{"formula": "ZrSiO4", "sg": "I41/amd", "case": "P on Si's site next to a vacancy of Si, charge -3, atom: P with 4 O at 1.53 to 1.55 Å, part of the defect", "xc": "r²SCAN", "Bader charge of P (ground state) [e]": 3.75}
{"formula": "tantalum nitride", "sg": "P-62m, no. 189", "case": "phosphorus interstitial, alternative low-energy site, P kicks out a host N atom and occupies its site, coordinated by 5 Ta and 3 N, 0.19 Å from the nearest ideal N position, with host N displaced off-lattice", "xc": "r²SCAN", "Bader charge of P [e]": -1.16, "Bader volume of P [Å³]": 15.0}